r2SCAN+rVV10 predicts that the reaction La* + 3 F* + 2 CH3SH(g) → La vacancy + LaF(SCH3)2(g) + 2 HF(g) at a top La atom (originally bonded to 9 F) on LaF3(0001) (1.33 nm² cell) (remark: this method missed its lab check on which materials etch) has an overall reaction energy per removed atom of 8.14 eV.